## monoclinic HgTiAs₂O₈ [C2/m, No. 12], (101̄) facet
band alignment (HSE06, as a correction to r²SCAN+rVV10) results
min(CBO, VBO) vs. Si (HSE06): -1.13 eV
HSE06 conduction band offset relative to silicon: -1.13 eV
hole barrier height from Si (HSE06): 4.05 eV